Relaxed structures from a DFT study of these cases:
- an As vacancy with added 2 F near the interface of Al2O3 on As-terminated In0.5Ga0.5As(001)
- an As vacancy near the interface of Al2O3 on As-terminated In0.5Ga0.5As(001)

They can include metastable forms and reference structures, such as a clean host or a free molecule. Learned potentials proposed many of the starting structures, and made any amorphous part.

A periodic cell (Al58As55F2Ga24H4In24O81, charge +1), relaxed in r2SCAN:
248
Lattice="11.849 0 0 0 11.7451 0 -0.5169 -0.4714 31.2563" pbc="T T T"
As 0.927 0.758 0.249
As 7.945 2.07 0.221
As 4.169 4.765 0.246
As 8.134 7.783 0.268
As 10.748 4.975 0.439
H 5.282 5.795 0.363
As 0.773 6.638 0.526
As 9.628 9.744 0.635
As 3.493 9.409 0.66
In 0.013 2.836 1.548
In 5.831 8.789 1.557
Ga 2.689 11.54 1.61
Ga 8.559 0.063 1.749
In 5.77 3.016 1.7
Ga 2.687 5.811 1.941
Ga 9.053 6.035 1.882
In 11.734 8.719 1.911
As 4.148 1.387 3.027
As 10.129 1.473 3.098
As 7.449 4.495 3.12
As 4.246 7.284 3.213
As 7.292 10.247 3.218
As 1.465 4.197 3.304
As 1.449 10.229 3.335
As 10.187 7.38 3.537
In 5.711 0.012 4.646
Ga 8.752 2.917 4.581
In 11.642 -0.008 4.674
Ga 2.903 2.824 4.685
In 5.788 5.812 4.703
Ga 2.868 8.738 4.697
In -0.07 5.734 4.784
Ga 8.704 8.854 4.78
As 1.47 1.415 6.146
As 7.377 1.46 6.088
As 4.226 4.312 6.176
As 10.077 4.328 6.172
As 1.51 7.282 6.18
As 7.344 7.332 6.182
As 4.186 10.257 6.166
As 10.092 10.296 6.212
Ga 2.821 -0.032 7.62
Ga 8.726 0.026 7.613
In -0.119 2.896 7.623
In 5.83 2.886 7.646
Ga 2.862 5.818 7.613
Ga 8.737 5.862 7.607
In -0.123 8.772 7.608
In 5.783 8.813 7.665
As 4.205 1.429 9.106
As 10.103 1.452 9.095
As 1.472 4.396 9.089
As 7.388 4.408 9.105
As 4.189 7.298 9.097
As 10.102 7.327 9.088
As 1.46 10.264 9.087
As 7.397 10.301 9.113
In -0.145 -0.02 10.548
Ga 2.852 2.938 10.53
Ga 8.769 2.949 10.538
In -0.158 5.848 10.546
Ga 2.83 8.792 10.519
In 5.816 0.004 10.607
In 5.772 5.851 10.586
Ga 8.764 8.826 10.566
As 1.446 1.503 11.981
As 10.147 4.341 12.046
As 7.379 7.347 12.014
As 1.402 7.388 11.981
As 4.231 10.207 12.008
As 7.406 1.542 12.057
As 4.189 4.364 12.076
As 10.147 10.289 12.078
Ga 2.85 0.01 13.309
Ga 8.737 5.833 13.402
Ga 2.749 5.909 13.376
Ga 8.816 0.106 13.482
In -0.088 2.916 13.571
In 5.818 2.942 13.624
In -0.121 8.81 13.582
In 5.836 8.799 13.568
As 4.113 1.354 14.912
As 4.091 7.284 14.882
As 10.027 7.263 14.911
As 1.576 10.4 14.915
As 7.473 10.412 14.907
As 7.411 4.532 15.034
As 1.408 4.556 14.983
As 10.187 1.511 15.156
Ga 3.079 3.213 16.144
Ga 2.959 8.921 16.336
Ga 8.825 8.898 16.334
In 5.704 -0.086 16.426
Ga 8.732 3.061 16.526
In 5.64 5.909 16.482
In 11.549 5.891 16.546
In -0.234 11.441 16.479
As 0.854 8.046 17.543
As 6.685 8.078 17.534
H 8.476 0.419 17.747
As 4.79 3.775 17.695
As 7.368 1.46 17.792
F 1.847 2.951 17.834
As 4.786 9.665 17.906
As 10.729 9.52 18.004
As 10.033 4.515 18.249
F 1.657 0.145 18.445
H 1.18 7.789 18.998
Al 2.849 3.781 19.148
O 9.57 11.417 19.737
O -0.023 1.824 19.833
Al -0.145 3.625 19.835
O 1.367 4.6 19.762
O 6.875 5.85 19.79
Al 6.907 7.771 19.935
Al 1.535 0.879 19.967
Al 8.63 5.658 19.968
O 2.735 2.268 20.22
O 4.482 0.247 20.307
Al 7.416 1.704 20.25
O 6.928 9.528 20.257
O 8.778 7.426 20.386
Al 10.381 0.973 20.477
O 9.116 2.266 20.499
O 3.784 5.009 20.482
Al 8.304 10.602 20.545
Al 5.596 10.731 20.628
O 5.983 2.703 20.687
Al 4.382 1.862 20.753
Al 5.416 5.644 20.792
O 7.093 0.101 20.94
Al 2.153 5.708 20.998
O 5.407 7.421 21.041
O 1.129 -0.203 21.256
O 2.618 7.405 21.386
O 11.157 3.716 21.578
O 8.736 4.892 21.588
O 0.343 6.308 21.57
Al 9.843 8.165 21.663
O -0.311 8.813 21.82
O 9.131 9.795 21.88
Al 9.305 3.247 21.997
Al 4.112 8.222 22.001
O 4.704 9.943 22.017
O 10.494 0.692 22.26
O 6.199 5.055 22.343
Al 0.647 10.318 22.348
O 4.258 2.605 22.446
Al 6.079 3.262 22.427
Al 1.07 7.753 22.356
O 1.955 4.716 22.515
O 7.721 2.481 22.575
Al 0.145 4.919 22.596
Al 7.874 5.826 22.898
Al 2.69 3.236 22.974
O 9.255 7.085 22.978
O 1.93 9.308 23.002
Al 9.72 10.77 23.221
Al 11.381 1.807 23.327
O 1.222 2.376 23.379
Al 4.751 10.897 23.573
O 5.844 0.691 23.7
O 10.038 2.936 23.663
O 4.077 7.636 23.712
O 11.399 10.651 23.798
O 8.44 -0.048 23.977
Al 7.437 1.407 23.964
O 3.504 0.439 24.14
O 1.207 7.224 24.069
O 7.056 7.003 24.195
O 6.038 3.091 24.268
O 11.413 5.09 24.294
O 8.254 4.778 24.36
O 6.107 9.96 24.372
Al 4.609 1.846 24.472
O 9.033 9.369 24.525
Al 8.777 7.643 24.611
Al 2.553 8.487 24.552
O 3.228 3.246 24.699
Al 5.372 7.12 24.78
Al 9.91 4.246 24.883
O 3.735 9.887 24.851
O -0.117 1.322 25.02
Al 7.694 10.385 24.959
Al 6.635 4.537 25.1
Al 1.438 2.287 25.282
O 5.095 5.42 25.283
Al 0.779 6.021 25.301
Al -0.177 -0.381 25.388
Al 2.989 -0.384 25.687
O 7.865 1.602 25.762
Al 3.596 4.571 25.871
O 2.429 5.816 25.942
O 9.537 6.874 25.943
O 1.316 10.668 25.937
Al 5.298 9.779 25.992
O 2.426 1.218 26.305
O 4.922 1.884 26.276
O 0.919 3.595 26.281
O 5.313 8.02 26.315
O 2.199 8.357 26.315
O 9.819 3.391 26.421
O 10.261 -0.069 26.46
Al 9.507 1.586 26.556
O 7.088 10.195 26.595
O 6.788 4.006 26.748
Al 6.541 2.239 26.764
O 0.261 6.634 26.882
O 4.391 11.035 26.881
Al 10.554 7.457 27.238
O 11.113 9.161 27.258
Al 1.104 9.473 27.342
O 3.49 3.782 27.483
Al 2.09 6.9 27.48
Al 3.466 1.963 27.562
Al 1.052 3.587 28.016
Al 5.172 7.54 28.049
Al 10.585 10.733 27.98
O 3.796 6.444 28.235
O 9.353 1.849 28.329
Al 9.652 3.629 28.261
Al 7.66 9.939 28.261
O 6.878 1.93 28.422
Al 6.725 4.765 28.35
O 6.556 6.502 28.443
O 8.379 8.384 28.351
O 0.417 11.053 28.382
O 1.823 2.062 28.631
O 11.297 4.014 28.71
O 1.632 5.21 28.734
O 1.741 8.369 28.664
O 9.02 11.034 28.725
Al 4.722 11.14 28.65
O 8.433 4.823 28.767
O 10.307 6.675 28.838
O 4.667 9.078 28.783
O 4.429 1.259 28.916
Al 3.577 4.826 29.003
O 6.517 11.09 29.023
Al 8.412 6.79 29.101
Al 7.986 0.729 29.202
O 5.401 4.009 29.223
O 2.931 10.967 29.157
Al 1.512 0.387 29.346
Al -0.169 5.629 29.437
Al 3.023 9.21 29.582
Al 5.658 2.273 29.698
H 9.55 9.453 30.465

A periodic cell (Al58As55F2Ga24H4In24O81, charge +1), relaxed in r2SCAN:
248
Lattice="11.849 0 0 0 11.7451 0 -0.5169 -0.4714 31.2563" pbc="T T T"
As 0.866 0.723 0.219
As 7.969 2.087 0.209
As 4.163 4.759 0.262
As 8.106 7.789 0.252
As 10.65 4.909 0.438
H 5.268 5.789 0.437
As 0.681 6.564 0.532
As 9.594 9.742 0.633
As 3.424 9.379 0.669
In 11.792 2.789 1.532
In 5.773 8.776 1.54
Ga 2.619 11.514 1.598
Ga 8.516 0.053 1.722
In 5.743 2.97 1.664
Ga 2.623 5.772 1.923
Ga 8.992 6.002 1.874
In 11.684 8.676 1.889
As 4.088 1.362 2.994
As 10.066 1.443 3.096
As 7.379 4.464 3.109
As 4.175 7.256 3.193
As 7.235 10.232 3.191
As 1.399 4.156 3.281
As 1.377 10.197 3.32
As 10.12 7.358 3.52
In 5.631 -0.025 4.611
Ga 8.68 2.888 4.559
In 11.559 -0.055 4.655
Ga 2.834 2.785 4.654
In 11.703 5.693 4.745
In 5.702 5.77 4.674
Ga 2.793 8.702 4.671
Ga 8.626 8.824 4.749
As 1.389 1.376 6.11
As 7.294 1.424 6.056
As 10.001 4.298 6.145
As 1.427 7.244 6.147
As 7.259 7.298 6.143
As 4.105 10.225 6.137
As 4.139 4.276 6.15
As 10.003 10.259 6.19
Ga 2.722 -0.075 7.579
Ga 8.63 -0.013 7.578
In 5.741 2.844 7.604
In 11.652 2.859 7.583
Ga 2.77 5.778 7.577
Ga 8.648 5.829 7.562
In 11.635 8.727 7.566
In 5.695 8.771 7.624
As 10.016 1.415 9.045
As 10.004 7.291 9.046
As 4.094 1.396 9.051
As 1.376 4.366 9.061
As 7.291 4.377 9.056
As 4.095 7.259 9.056
As 1.366 10.213 9.05
As 7.299 10.259 9.079
In 5.673 -0.054 10.535
In 11.598 -0.071 10.494
Ga 2.756 2.9 10.484
Ga 8.672 2.911 10.467
In 5.676 5.814 10.539
In 11.586 5.819 10.505
Ga 2.725 8.73 10.481
Ga 8.663 8.777 10.523
As 1.346 1.458 11.919
As 7.27 1.496 11.941
As 4.092 4.33 12.038
As 10.024 4.313 11.982
As 1.297 7.339 11.965
As 7.268 7.307 11.982
As 4.114 10.148 11.965
As 10.04 10.236 12.024
Ga 2.721 -0.053 13.246
Ga 8.643 0.046 13.352
Ga 8.628 5.793 13.362
Ga 2.651 5.854 13.356
In -0.223 2.862 13.469
In 5.776 2.932 13.539
In 5.712 8.747 13.535
In -0.202 8.803 13.555
As 4.094 1.27 14.784
As 9.941 7.217 14.842
As 9.974 1.456 14.938
As 3.958 7.254 14.876
As 1.454 10.426 14.924
As 7.357 10.357 14.854
As 1.269 4.458 14.952
As 7.319 4.498 15.033
Ga 3.039 3.11 15.904
Ga 8.698 8.812 16.269
Ga 2.853 8.934 16.324
In 11.29 11.422 16.339
In 5.618 -0.145 16.412
Ga 8.662 2.976 16.486
In 5.524 5.876 16.454
In 11.463 5.886 16.509
As 0.737 8.049 17.5
As 4.595 3.665 17.597
As 6.582 8.025 17.554
H 8.309 0.333 17.753
As 7.251 1.426 17.803
F 10.583 1.264 17.903
As 10.575 9.473 17.914
As 4.689 9.627 17.912
As 10.063 4.521 18.256
F 1.833 0.331 18.502
H 1.015 7.775 18.962
Al 3.093 3.951 19.386
Al 10.363 1.23 19.616
O 1.511 4.689 19.732
O 0.131 2.001 19.846
O 6.967 5.874 19.819
Al -0.034 3.771 19.89
O 9.686 11.432 19.862
Al 1.598 0.978 20.038
Al 8.73 5.676 20.015
Al 6.989 7.799 19.965
O 6.983 9.571 20.221
Al 7.449 1.75 20.286
O 2.841 2.367 20.258
O 9.134 2.355 20.317
O 4.533 0.262 20.35
O 3.905 5.109 20.542
O 8.824 7.471 20.477
Al 8.362 10.634 20.546
O 6.017 2.737 20.729
Al 5.666 10.768 20.676
Al 4.445 1.86 20.843
Al 5.551 5.695 20.864
O 7.154 0.131 20.956
Al 2.213 5.805 21.063
O 5.517 7.459 21.114
O 1.183 -0.126 21.29
O 2.7 7.486 21.418
O 11.288 3.787 21.605
O 8.867 4.801 21.566
O 0.459 6.346 21.606
Al 9.812 8.263 21.825
O -0.303 8.841 21.878
Al 9.491 3.073 22.001
O 9.149 9.924 21.976
Al 4.206 8.265 22.052
O 4.789 9.981 22.055
O 10.375 1.147 22.31
Al 0.682 10.379 22.34
O 6.317 5.05 22.362
Al 1.122 7.83 22.384
O 4.321 2.635 22.506
Al 6.182 3.253 22.488
O 2.056 4.746 22.529
O 7.823 2.419 22.56
Al 0.231 4.966 22.662
Al 8.013 5.683 22.86
Al 9.823 11.306 22.889
O 9.156 7.092 23.047
O 1.959 9.392 23.016
Al 2.763 3.274 23.056
Al 11.434 1.999 23.432
O 1.299 2.421 23.46
Al 4.841 10.947 23.614
O 5.928 0.749 23.721
O 11.37 10.869 23.661
O 10.162 3.173 23.755
O 4.116 7.684 23.753
O 8.527 -0.111 24.017
Al 7.548 1.383 24.004
O 1.282 7.32 24.093
O 3.594 0.493 24.18
O 6.111 3.181 24.305
O -0.298 5.202 24.344
O 8.324 4.759 24.353
O 6.183 9.981 24.387
Al 4.696 1.906 24.518
O 7 6.759 24.492
Al 2.596 8.58 24.57
O 3.276 3.261 24.769
Al 8.714 7.412 24.784
Al 5.305 7.12 24.911
O 8.999 9.072 24.932
O 3.799 9.941 24.858
Al 9.98 4.49 25.028
Al 7.819 10.279 24.983
O -0.103 1.409 25.101
Al 6.669 4.744 25.086
Al -0.185 -0.331 25.326
Al 0.853 6.146 25.339
Al 1.495 2.312 25.358
O 5.019 5.426 25.359
Al 3.027 -0.355 25.697
O 7.975 1.673 25.752
O 1.316 10.684 25.849
O 9.672 6.502 25.948
Al 3.578 4.575 25.952
O 2.463 5.867 26.005
Al 5.37 9.844 26.017
O 4.998 1.934 26.313
O 2.254 8.409 26.331
O 10.293 -0.048 26.446
O 2.475 1.221 26.36
O 1.006 3.614 26.361
O 5.306 8.091 26.389
Al 9.624 1.663 26.547
O 9.898 3.473 26.489
O 7.103 10.281 26.614
Al 6.636 2.35 26.715
O 6.846 4.12 26.729
O 0.314 6.698 26.934
O 4.408 11.054 26.918
Al 10.555 7.442 27.235
O 11.134 9.153 27.236
Al 1.117 9.496 27.315
Al 2.144 6.953 27.526
Al 3.533 1.969 27.604
O 3.516 3.792 27.56
Al 10.625 10.74 27.939
Al 1.114 3.601 28.089
Al 5.2 7.595 28.116
Al 7.725 9.951 28.237
O 9.43 1.868 28.339
Al 9.707 3.663 28.31
Al 6.767 4.819 28.349
O 3.836 6.487 28.295
O 8.463 8.371 28.253
O 0.47 11.055 28.338
O 6.952 1.982 28.38
O 6.591 6.555 28.47
O 1.872 2.066 28.687
O 1.769 8.418 28.671
O 9.079 11.037 28.72
Al 4.776 11.156 28.684
O 11.356 4.044 28.778
O 8.469 4.865 28.791
O 1.68 5.256 28.773
O 4.504 1.276 28.946
O 10.347 6.697 28.856
O 4.698 9.126 28.864
Al 3.632 4.859 29.049
O 6.585 11.101 29.036
Al 8.454 6.811 29.11
Al 8.044 0.752 29.159
O 5.462 4.051 29.244
O 2.974 11.013 29.212
Al 1.53 0.391 29.351
Al -0.091 5.688 29.406
Al 3.032 9.258 29.609
Al 5.745 2.306 29.668
H 9.51 9.468 30.463

A periodic cell (Al58As55F2Ga24H4In24O81, net moment 1 μB), relaxed in r2SCAN:
248
Lattice="11.849 0 0 0 11.7451 0 -0.5169 -0.4714 31.2563" pbc="T T T"
As 0.906 0.748 0.23
As 7.928 2.071 0.226
As 4.138 4.732 0.225
As 8.1 7.749 0.255
As 10.657 4.892 0.413
H 5.248 5.759 0.389
As 0.683 6.551 0.497
As 9.582 9.714 0.633
As 3.455 9.382 0.655
In 11.798 2.792 1.552
In 5.786 8.744 1.555
Ga 2.639 11.505 1.608
Ga 8.511 0.028 1.74
In 5.721 2.972 1.689
Ga 2.622 5.758 1.909
Ga 9 5.981 1.87
In 11.686 8.656 1.884
As 4.094 1.347 3.017
As 10.071 1.427 3.098
As 7.384 4.454 3.115
As 4.179 7.232 3.191
As 7.239 10.21 3.207
As 1.408 4.156 3.292
As 1.385 10.178 3.313
As 10.132 7.334 3.52
In 5.646 -0.037 4.639
Ga 8.685 2.872 4.575
In 11.574 -0.069 4.665
Ga 2.837 2.776 4.675
In 5.712 5.762 4.694
Ga 2.801 8.686 4.679
In 11.714 5.686 4.774
Ga 8.644 8.805 4.766
As 1.396 1.363 6.125
As 7.308 1.414 6.077
As 4.114 10.206 6.148
As 4.152 4.26 6.165
As 10.01 4.281 6.159
As 1.443 7.235 6.167
As 7.273 7.287 6.16
As 10.022 10.242 6.203
Ga 2.737 -0.089 7.604
Ga 8.651 -0.026 7.604
In 5.752 2.83 7.64
In 11.658 2.843 7.614
Ga 2.784 5.762 7.606
Ga 8.663 5.816 7.59
In 11.653 8.716 7.604
In 5.71 8.762 7.652
As 4.11 1.374 9.08
As 10.031 1.397 9.078
As 1.389 4.347 9.082
As 7.309 4.362 9.081
As 4.115 7.243 9.076
As 10.022 7.274 9.073
As 1.386 10.205 9.078
As 7.317 10.252 9.098
In 11.623 -0.082 10.545
Ga 2.76 2.874 10.523
Ga 8.686 2.899 10.514
In 11.606 5.801 10.549
Ga 2.75 8.717 10.514
In 5.707 -0.059 10.585
In 5.697 5.802 10.575
Ga 8.69 8.78 10.559
As 1.364 1.44 11.974
As 7.303 1.484 11.996
As 10.051 4.289 12.026
As 1.312 7.338 11.985
As 7.296 7.302 11.999
As 4.149 10.13 11.993
As 4.104 4.313 12.051
As 10.058 10.236 12.07
Ga 2.733 -0.103 13.302
Ga 2.662 5.845 13.37
Ga 8.651 5.792 13.395
Ga 8.719 0.082 13.453
In 11.622 2.816 13.557
In 5.771 2.91 13.574
In 5.755 8.737 13.579
In -0.186 8.803 13.609
As 4.097 1.252 14.825
As 3.997 7.222 14.884
As 9.968 7.206 14.885
As 7.409 10.347 14.89
As 1.305 4.452 14.953
As 7.311 4.5 15.035
As 1.445 10.405 14.966
As 10.07 1.404 15.115
Ga 3.059 3.111 15.964
Ga 8.791 8.849 16.328
Ga 2.859 8.894 16.308
In 5.656 -0.153 16.432
Ga 8.695 3.012 16.456
In 5.527 5.846 16.507
In 11.481 5.832 16.538
In -0.158 -0.101 16.767
As 0.782 7.986 17.521
As 6.59 8.031 17.53
H 8.434 0.398 17.723
As 4.592 3.666 17.683
As 7.322 1.431 17.764
As 4.689 9.619 17.908
As 10.66 9.45 17.981
As 10.015 4.43 18.237
F 1.372 3.061 18.257
F 1.983 0.123 18.671
H 1.122 7.703 18.968
Al 2.776 3.842 19.233
Al 0.012 3.543 19.677
O 9.556 11.394 19.719
O 6.887 5.84 19.794
O 0.006 1.729 19.912
O 1.375 4.755 19.857
Al 8.65 5.652 19.949
Al 6.911 7.772 19.926
Al 1.601 0.885 20.114
Al 7.422 1.693 20.213
O 6.911 9.537 20.227
O 4.496 0.301 20.337
O 2.728 2.359 20.384
O 8.778 7.423 20.389
Al 10.371 0.942 20.463
O 9.117 2.238 20.477
O 3.819 5.044 20.522
Al 8.296 10.589 20.538
Al 5.591 10.757 20.62
O 6.029 2.737 20.684
Al 4.419 1.921 20.762
Al 5.452 5.656 20.825
O 7.097 0.103 20.939
Al 2.189 5.781 21.062
O 5.439 7.43 21.075
O 1.219 -0.149 21.439
O 2.633 7.464 21.432
O 11.207 3.695 21.492
O 8.782 4.894 21.573
O 0.338 6.358 21.644
Al 9.866 8.174 21.652
Al 9.37 3.246 21.942
O -0.3 8.855 21.857
O 9.12 9.792 21.883
Al 4.147 8.244 22.022
O 4.718 9.967 22.02
O 10.498 0.642 22.251
Al 6.148 3.275 22.433
O 6.253 5.067 22.365
Al 1.068 7.781 22.42
Al 0.663 10.333 22.427
O 4.335 2.629 22.476
O 1.988 4.758 22.549
Al 0.159 4.892 22.549
O 7.778 2.495 22.584
Al 2.728 3.252 22.916
Al 7.933 5.821 22.89
O 9.274 7.1 22.977
O 1.935 9.322 23.071
Al 9.736 10.786 23.205
Al 11.438 1.78 23.269
O 1.263 2.398 23.339
O 10.104 2.922 23.613
Al 4.777 10.92 23.574
O 5.881 0.705 23.712
O 4.109 7.656 23.733
O 11.392 10.648 23.845
O 8.465 -0.039 23.989
Al 7.476 1.424 23.967
O 3.536 0.462 24.138
O 1.234 7.24 24.125
O 7.087 6.975 24.229
O 6.095 3.107 24.282
O 11.445 5.078 24.273
Al 4.641 1.877 24.448
O 8.316 4.775 24.353
O 6.125 9.965 24.369
O 9.039 9.372 24.531
Al 8.8 7.649 24.613
Al 2.581 8.495 24.583
O 3.246 3.263 24.675
Al 9.962 4.208 24.846
Al 5.402 7.132 24.795
O 3.762 9.911 24.861
O -0.054 1.331 24.977
Al 7.711 10.394 24.955
Al 6.684 4.578 25.085
Al 1.481 2.319 25.238
O 5.122 5.43 25.284
Al 0.811 5.982 25.304
Al -0.146 -0.35 25.401
Al 3.011 -0.357 25.682
O 7.892 1.614 25.771
Al 3.624 4.578 25.853
O 2.472 5.835 25.952
O 9.557 6.904 25.956
Al 5.313 9.803 25.991
O 1.344 10.689 25.952
O 0.955 3.631 26.25
O 2.444 1.247 26.292
O 4.939 1.913 26.265
O 5.337 8.044 26.324
O 2.243 8.385 26.346
O 9.862 3.389 26.41
O 10.307 -0.024 26.482
Al 9.518 1.603 26.575
O 7.101 10.227 26.595
Al 6.56 2.27 26.745
O 6.822 4.034 26.736
O 0.293 6.631 26.889
O 4.408 11.061 26.887
Al 10.594 7.478 27.222
O 11.139 9.183 27.261
Al 1.131 9.495 27.353
Al 3.49 1.979 27.544
O 3.507 3.798 27.476
Al 2.129 6.919 27.477
Al 1.087 3.608 27.99
Al 10.608 10.754 27.989
Al 5.199 7.566 28.055
O 3.828 6.469 28.249
O 9.365 1.884 28.345
Al 9.682 3.658 28.255
Al 6.751 4.786 28.336
Al 7.671 9.974 28.26
O 6.889 1.959 28.41
O 6.581 6.521 28.428
O 8.374 8.42 28.375
O 0.442 11.065 28.391
O 1.835 2.079 28.62
O 11.331 4.053 28.684
O 8.46 4.855 28.745
O 1.668 5.235 28.715
O 1.752 8.379 28.678
O 9.036 11.066 28.72
Al 4.736 11.163 28.653
O 10.328 6.71 28.824
O 4.685 9.101 28.794
O 4.44 1.284 28.91
Al 3.609 4.842 28.993
O 6.53 11.121 29.025
Al 8.429 6.812 29.083
Al 7.997 0.762 29.2
O 5.423 4.04 29.217
O 2.951 10.985 29.173
Al 1.53 0.408 29.348
Al -0.114 5.68 29.364
Al 3.037 9.224 29.588
Al 5.67 2.298 29.688
H 9.493 9.44 30.462

A periodic cell (Al58As55F2Ga24H4In24O81, charge -1), relaxed in r2SCAN:
248
Lattice="11.849 0 0 0 11.7451 0 -0.5169 -0.4714 31.2563" pbc="T T T"
As 0.918 0.758 0.222
As 7.92 2.081 0.219
As 4.131 4.718 0.204
As 8.099 7.741 0.248
As 10.641 4.863 0.392
H 5.239 5.745 0.385
As 0.665 6.526 0.476
As 3.458 9.382 0.648
As 9.579 9.708 0.631
In 11.787 2.781 1.556
In 5.781 8.73 1.558
Ga 2.636 11.498 1.608
Ga 8.504 0.021 1.731
In 5.71 2.961 1.681
Ga 2.609 5.739 1.89
Ga 8.993 5.961 1.857
In 11.681 8.633 1.873
As 4.087 1.334 3.016
As 10.059 1.412 3.095
As 7.372 4.441 3.109
As 4.165 7.211 3.179
As 7.233 10.202 3.202
As 1.399 4.146 3.288
As 1.373 10.162 3.302
As 10.123 7.314 3.509
In 5.635 -0.055 4.643
Ga 8.67 2.857 4.574
Ga 2.823 2.759 4.675
In 5.696 5.743 4.692
Ga 2.788 8.667 4.673
In 11.558 11.653 4.663
In 11.702 5.67 4.777
Ga 8.634 8.785 4.762
As 1.376 1.343 6.118
As 7.295 1.397 6.077
As 4.098 10.184 6.142
As 4.139 4.239 6.163
As 9.997 4.26 6.155
As 1.431 7.217 6.166
As 7.258 7.27 6.152
As 10.009 10.22 6.202
Ga 2.714 -0.115 7.602
Ga 8.636 -0.049 7.609
In 5.732 2.806 7.648
In 11.639 2.82 7.621
Ga 2.768 5.738 7.611
Ga 8.647 5.796 7.59
In 11.639 8.692 7.614
In 5.695 8.74 7.655
As 4.081 1.347 9.073
As 10.015 1.372 9.082
As 1.37 4.323 9.084
As 7.292 4.345 9.076
As 4.102 7.217 9.074
As 10.006 7.247 9.073
As 1.371 10.179 9.084
As 7.298 10.232 9.097
Ga 2.732 2.84 10.533
Ga 8.662 2.876 10.518
Ga 2.733 8.68 10.529
In 5.67 -0.09 10.584
In 11.605 -0.109 10.561
In 5.678 5.777 10.586
In 11.588 5.777 10.564
Ga 8.677 8.76 10.564
As 1.349 1.405 11.989
As 7.254 1.466 11.977
As 10.031 4.259 12.029
As 1.293 7.31 12
As 7.276 7.283 12.001
As 4.134 10.091 12.002
As 4.079 4.285 12.05
As 10.032 10.21 12.075
Ga 2.692 -0.173 13.332
Ga 8.688 0.087 13.439
Ga 2.641 5.809 13.389
Ga 8.635 5.773 13.399
In 11.575 2.758 13.577
In 5.745 2.888 13.581
In 5.739 8.704 13.606
In -0.186 8.81 13.636
As 4.086 1.21 14.823
As 3.972 7.186 14.909
As 9.961 7.186 14.875
As 7.405 10.316 14.891
As 1.287 4.394 14.963
As 7.28 4.487 15.04
As 1.38 10.427 15.023
As 10.047 1.318 15.112
Ga 3.018 3.027 16.003
Ga 8.821 8.839 16.35
Ga 2.807 8.882 16.304
In 5.648 -0.194 16.433
Ga 8.698 2.968 16.394
In 11.471 5.811 16.53
In 5.503 5.814 16.551
In -0.026 0.131 17.012
As 0.75 7.962 17.528
As 6.556 8.023 17.536
H 8.434 0.377 17.703
As 7.324 1.412 17.742
As 4.567 3.6 17.727
As 4.651 9.604 17.926
As 10.653 9.445 17.977
As 10.014 4.403 18.23
F 1.425 3.02 18.386
F 2.17 0.223 18.858
H 1.109 7.646 18.964
Al 2.799 3.888 19.303
Al 0.022 3.567 19.694
O 9.56 11.404 19.723
O 6.89 5.842 19.797
O 1.381 4.807 19.861
Al 8.656 5.656 19.938
Al 6.914 7.782 19.922
O 0.033 1.756 20.02
Al 7.449 1.696 20.178
O 6.91 9.548 20.225
Al 1.625 0.941 20.26
O 4.512 0.352 20.371
O 8.768 7.425 20.404
Al 10.379 0.943 20.47
O 9.135 2.244 20.48
O 3.827 5.074 20.546
Al 8.299 10.595 20.533
O 2.726 2.458 20.636
Al 5.588 10.777 20.597
O 6.09 2.778 20.68
Al 4.482 1.974 20.765
Al 5.47 5.67 20.841
O 7.104 0.117 20.924
Al 2.182 5.826 21.079
O 5.454 7.44 21.093
O 11.202 3.752 21.483
O 2.638 7.501 21.452
O 1.234 -0.106 21.563
O 8.787 4.9 21.566
Al 9.866 8.19 21.648
O 0.351 6.385 21.665
Al 9.392 3.26 21.938
O -0.302 8.874 21.893
O 9.114 9.803 21.89
Al 4.164 8.262 22.026
O 4.72 9.988 22.012
O 10.491 0.621 22.259
Al 6.206 3.293 22.442
O 6.278 5.086 22.382
O 4.426 2.642 22.498
O 2.002 4.762 22.538
Al 1.07 7.799 22.454
Al 0.654 10.342 22.484
O 7.816 2.502 22.604
Al 0.179 4.906 22.556
Al 2.731 3.201 22.728
Al 7.963 5.83 22.883
O 9.28 7.117 22.982
O 1.925 9.331 23.114
Al 9.736 10.797 23.212
Al 11.46 1.756 23.257
O 1.265 2.409 23.283
O 10.139 2.915 23.601
Al 4.79 10.94 23.566
O 5.9 0.711 23.737
O 4.122 7.676 23.739
O 11.38 10.658 23.887
O 8.471 -0.03 24.008
Al 7.491 1.439 23.984
O 3.547 0.482 24.116
O 1.252 7.229 24.148
O 6.144 3.122 24.299
O 8.356 4.782 24.343
O -0.395 5.088 24.272
O 7.1 6.953 24.265
Al 4.648 1.913 24.413
O 6.128 9.961 24.361
O 9.034 9.375 24.54
O 3.237 3.27 24.608
Al 8.809 7.653 24.623
Al 2.595 8.498 24.596
Al 9.989 4.195 24.834
Al 5.407 7.139 24.802
O 3.768 9.933 24.861
O -0.004 1.355 24.967
Al 7.707 10.4 24.952
Al 6.712 4.621 25.07
Al 1.533 2.37 25.172
O 5.127 5.434 25.27
Al 0.841 5.946 25.321
Al -0.122 -0.311 25.419
Al 3.021 -0.325 25.665
O 7.907 1.629 25.786
Al 3.626 4.573 25.804
O 2.514 5.865 25.958
O 9.567 6.923 25.97
Al 5.31 9.82 25.984
O 1.363 10.717 25.967
O 4.942 1.953 26.246
O 0.992 3.693 26.198
O 2.454 1.285 26.264
O 5.337 8.061 26.325
O 9.886 3.398 26.41
O 2.258 8.41 26.357
O 10.334 0.015 26.497
Al 9.522 1.623 26.593
O 7.095 10.243 26.593
Al 6.564 2.312 26.723
O 6.848 4.072 26.724
O 0.316 6.632 26.9
O 4.414 11.092 26.878
Al 10.622 7.494 27.214
O 11.153 9.202 27.262
Al 1.147 9.52 27.359
Al 3.502 2 27.517
O 3.507 3.817 27.451
Al 2.157 6.941 27.475
Al 1.114 3.636 27.95
Al 10.616 10.772 27.992
Al 5.214 7.592 28.057
Al 9.699 3.685 28.257
Al 6.767 4.814 28.324
O 3.845 6.498 28.264
Al 7.67 10.004 28.257
O 9.37 1.915 28.36
O 6.889 1.99 28.392
O 6.597 6.547 28.419
O 8.371 8.453 28.392
O 0.45 11.081 28.398
O 1.834 2.099 28.592
Al 4.741 11.192 28.642
O 11.356 4.082 28.651
O 8.476 4.884 28.737
O 1.693 5.254 28.7
O 1.763 8.399 28.683
O 9.037 11.096 28.709
O 10.342 6.739 28.819
O 4.697 9.13 28.789
O 4.441 1.312 28.896
Al 3.625 4.859 28.972
O 6.533 11.154 29.019
Al 8.442 6.837 29.075
Al 7.995 0.793 29.191
O 5.431 4.07 29.197
O 2.96 11.008 29.17
Al 1.539 0.435 29.339
Al -0.084 5.71 29.325
Al 3.051 9.246 29.588
Al 5.671 2.326 29.673
H 9.486 9.438 30.458
